We ran DFT (PBEsol) on S solute substituting for Rh at the edge dislocation with Burgers vector 1/2⟨110⟩ in Rh [Fm-3m] (dislocation with b = 1/2⟨110⟩ lying along ⟨112⟩ in the (111) slip plane, defect–image distance 9.3 Å along the line) and found that its S nearest-neighbour distance in bulk is 2.35 Å and its net charge on the sulfur atom from Löwdin population analysis, in the bulk is -0.01 e.